First-principles data

crystal; case; theory; remark; log₁₀ of the uptake selectivity ratio, oxidized Cu over SiO₂, at 150 °C; log₁₀ of the uptake selectivity ratio, oxidized Cu over SiO₂, at 250 °C; log₁₀ of the uptake selectivity ratio, oxidized Cu over SiO₂, at 350 °C
Cu2O(100) with 5.6 bridging OH per nm² (a model of copper's native oxide) versus amorphous SiO2 with 4.1 OH per nm²; initial uptake of Hf(NO3)4 with no inhibitor, precursor at 10 Pa; transition-state theory on rev-vdW-DF2//r²SCAN+rVV10 (no better than guessing on published processes); "this method missed its lab check on sticking probabilities; first steps on ideal surfaces, not a film's selectivity; one patch of a glass that a learned potential made; the slab has a lower form; this approach missed its lab check on selectivity"; 4.7; 5.0; 5.1